ScPdSb (F-43m), on the lattice of ScNiSb by DFT (LDA) -> elastic constant C44 78.15 GPa, Poisson's ratio (Hill average) 0.350, longitudinal speed of sound in a polycrystal 5.973 km/s, transverse speed of sound in a polycrystal 2.866 km/s, elastic Debye temperature 367.2 K
Ta2C (tantalum carbide) (Pbcn), in the unit cell of Mo2C by DFT-PBEsol -> density of states within about 0.4 eV of the Fermi level 0.336 states/eV per atom
Li8TiO6 (lithium titanium oxide) (R-3) by PET-OMAD-S (machine-learned potential) -> volume 8.2 Å³/atom
HfTiRu2O8 (hafnium titanium ruthenium oxide) (P2/m) by RPBE (remark: doubtful: it includes the strain energy of another functional's geometry) -> energy of formation -1.83 eV/atom